First-principles data

Calculations on CF2 on fluorinated m-HfO2(001) (7.6 bridging F/nm²) (coverage 0.95 per nm², reacted: split into CF (on Hf and O) and F (on Hf), 1 C-F bond opened) with r2SCAN+rVV10 (remark: not checked against measurements; one of several forms of this termination; the surface is metastable, as it has a lower form; other products may be lower) yield an energy of reactive adsorption from the gas phase, negative for exothermic adsorption of -2.90 eV.